{"formula": "WLu2Ba3O9", "sg": "P-3m1, No. 164", "xc": "r2SCAN meta-GGA", "basal-plane hole effective mass [m₀]": 1.4, "effective hole mass along the crystallographic c axis [m₀]": 2.3}